1. bare amorphous InGaZnO4, surface Zn atom (bonded to 3 O, and to N of the adsorbate; 1.6 Å below the adsorbate-free surface's top heavy atom) beside intact adsorbed Sn(NMe2)4, coverage 0.86 per nm²: r2SCAN on r2SCAN+rVV10 geometries (remark: one small patch, and a learned potential made the glass) Q_Bader of Zn (ground state) 1.24 e, atoms-in-molecules (AIM) charge on Zn with the core vacancy present and its charge counted 1.81 e